Compound	Space group	Case	Theory	Remark	Result
ordered MnGa0.6Al0.4	No. 12	spin-unpolarized	DFT-PBEsol	-	density of states within about 0.4 eV of the Fermi level 1.789 states/eV per atom
PbHgCu2Te4	No. 121	-	PET-MAD-S 1.6 (machine-learned potential)	-	elastic constant C44 13.76 GPa; Poisson's ratio (Hill average) 0.382; longitudinal speed of sound in a polycrystal 2.914 km/s; transverse speed of sound in a polycrystal 1.275 km/s; elastic Debye temperature 135.9 K
TaW2N3	P-3m1	at 9 GPa	DFT-PBE	-	volume 10.2 Å³ per atom
Al4PN2Sb	No. 25	-	DFT-PBE	-	density of states within about 0.2 eV of the Fermi level 0.134 states/eV per atom
InScN2	P3m1	+1% uniaxial strain along [1-100]	DFT-PBEsol	without LO-TO splitting	top optical phonon 557 cm⁻¹
Co2Li9Ca	No. 191	-	DFT-PBE	-	energy of formation 0.27 eV per atom
PbGe	No. 156	-	DFT-PBE	-	density 6.998 g/cm³; mean distance to the nearest neighbour 2.701 Å; lattice constant a 4.484 Å; lattice constant c 15.25 Å; mean distance from the Pb site to its 4 nearest neighbours 2.894 Å
Bi3Sr4	No. 220	uniaxial strain ∥ [111]: +1.2%	DFT-PBEsol	-	energy relative to the unstrained cell 0.361 meV/atom; uniaxial stress, positive in tension 0.357 GPa
InLiO2	No. 187	-	MACE-MPA-0 (machine-learned potential)	-	lowest optical phonon at the zone centre (negative if imaginary) 190.2 cm⁻¹
SnCO4	No. 150	-	DFT-PBEsol	-	hole mass (harmonic mean over directions) 0.525 m_e
Pb3Si5	Cm	-	PET-MAD-S 1.6 (machine-learned potential)	-	energy of formation 0.32 eV per atom
Zn5MgSe6	No. 25	-	DFT-PBE	doubtful: the cell isn't fully relaxed	energy of formation -0.80 eV per atom
ordered Na0.5Li0.5S	No. 194	-	DFT-PBEsol	-	energy of formation -0.86 eV per atom
Heusler ZnCo2Ge	-	-	DFT-PBE	-	energy of formation -0.12 eV per atom
ReMoW2S8	No. 187	-	optB88-vdW	-	density of states within about 0.4 eV of the Fermi level 0.309 states/eV per atom
ordered InTe0.25Se0.5S0.25	No. 156	-	PET-OMat-S+D3(BJ) (machine-learned potential)	-	energy of formation -0.44 eV per atom
HgSn2	Fm-3m	-	DFT-r2SCAN	-	calculated band gap 0.00 eV
LaYO3	P3m1	-3.6% biaxial strain in the (11-20) plane	DFT-PBE	-	volume 14.7 Å³ per atom
MgYAuPb	F-43m	-	SevenNet-0 (machine-learned potential)	without LO-TO splitting	top optical phonon 170 cm⁻¹
Ta2LuYO8	No. 5	-	mBJ	-	calculated band gap 5.33 eV
Zn4CdMgS6	No. 160	(11-20) plane strained biaxially by +0.5%	MACE-MPA-0 (machine-learned potential)	-	volume 21.8 Å³ per atom
GaMn3N	No. 221	-	DFT-PBEsol	-	net moment 0.60 μB per atom
SnCSi6	No. 160	-	DFT-r2SCAN	-	density of states within about 0.2 eV of the Fermi level 0.057 states/eV per atom
AlGa5N6	No. 146	-	PBE0@PBE	-	calculated band gap 4.00 eV
ordered Cd0.5Hg0.5Se0.25S0.25Te0.5	No. 25	(010) plane strained biaxially by -0.75%	Stillinger-Weber (force field)	-	volume 29.7 Å³ per atom
bcc Sn	No. 229	-	DFT-r2SCAN	-	density of states within about 0.2 eV of the Fermi level 0.559 states/eV per atom; mean Fermi velocity 15.39 10⁵ m/s; energy relative to the P63/mmc structure 225.8 meV/atom
W2MoSi6	C222	+1% biaxial strain in the (001) plane, other dimensions held	PET-OMAD-S+D3(BJ) (machine-learned potential)	-	lowest optical phonon at the zone centre (negative if imaginary) 148.2 cm⁻¹
MoO2Se	No. 123	at 10 gigapascals	DFT-PBE	-	change in volume -6.334 %
rock-salt GeC	Fm-3m	-	r2SCAN+D3(BJ)	-	density of states within about 0.2 eV of the Fermi level 0.385 states/eV per atom; mean Fermi velocity 7.109 10⁵ m/s
SnSrS3	No. 186	-	RPBE	doubtful: the gap is so narrow that the bands may be inverted	hole mass (harmonic mean over directions) 0.727 m_e
TaAlBa2O6	No. 123	-	SevenNet-l3i5 (machine-learned potential)	-	elastic constant C44 112.0 GPa
KScHf2O6	Amm2	at 2.5 GPa	AM05	-	hole mass (harmonic mean over directions) 1.742 m_e